Computed values

Gd2Pd3Ge2 in Pmma by PBE+U -> maximum atom-resolved spin moment 6.940 μB
zinc-blende AlP in F-43m by DFT-LDA -> direction-averaged optical dielectric constant 8.390, n_avg (long-wavelength limit, mean over directions) 2.897, birefringence (ne − no) 0.000; vs experimental value: electronic permittivity 7.4 (cubic), refractive index 3.03 (near the band-gap wavelength)
WSeTe in P-6m2, (0001) plane strained biaxially by +3% by vdW-DF-cx (remark: doubtful: the gap is so narrow that the bands may be inverted) -> effective mass of electrons 0.46 m_e
BiSbTe3, sheet, -1% biaxial strain in its plane by DFT (PBE) -> VBM depth below vacuum 5.06 eV
RbLaZr2O6 in Amm2 by DFT (PBE) -> distance from zirconium to the furthest atom in its first coordination sphere 2.159 Å
Hf2Zr2N3 in R3m, (10-10) plane strained biaxially by -2.25% by DFT (PBE) -> average volume per atom 13.2 Å^3/atom
Zr4TaC5 in I4/mmm by WC -> calculated energy gap 0.00 eV
Sr2ScS3F in I4mm, pressure: 3 GPa by DFT (PBE) (remark: doubtful) -> effective mass of electrons 0.37 m_e